Simulation summary

RPBE predicts that a single Cu adatom on Co(0001) with Ta in a quarter of its top layer (remark: the added element's arrangement is assumed) has a shortest adatom–Co bond length at the saddle point of the hop with the lowest activation energy of 2.29 Å, an adatom z coordinate at the saddle point of the easiest hop, with the clean surface's topmost atom at z = 0 of 1.90 Å, a Bader charge at the transition state of the lowest-barrier hop of -0.06 e and a magnitude of the adatom's Hirshfeld spin moment at the transition state of the lowest-barrier hop of 0.00 Bohr magnetons.

DFT-PBEsol gives Co/Co(1 ML)/Cu(111) with the overlayer pseudomorphic, single adatom (remark: the added element's arrangement is assumed) a shortest adatom–Co bond length at the saddle point of the hop with the lowest activation energy of 2.15 Å, an adatom z coordinate at the saddle point of the easiest hop, with the clean surface's topmost atom at z = 0 of 1.53 Å, a Bader charge at the transition state of the lowest-barrier hop of 0.07 e and a magnitude of the adatom's Hirshfeld spin moment at the transition state of the lowest-barrier hop of 2.14 Bohr magnetons.